* intergranular diffusion of C along the Σ9 (114)[1$\bar{1}$0] symmetric tilt boundary in fcc Cu: PBEsol (remark: the same calculation in r2SCAN missed its lab check) energy of the substitutional C above the most stable state of C there 0.84 eV, energy of the interstitial C above the most stable state of C there 0.00 eV